Calculated properties

With G0W0@r2SCAN, we obtain for Mg2AsN3 [Cmc21] a fast impact-ionisation onset E$_{onset}$ (electrons, G0W0) of 10.03 eV, a theoretical G0W0 band gap used for the impact ionization rates of 4.73 eV, an onset energy of fast impact ionization for holes (G0W0) of 7.8 eV and a hot-electron lifetime 15 eV above the conduction band edge (G0W0) of 1.32 fs.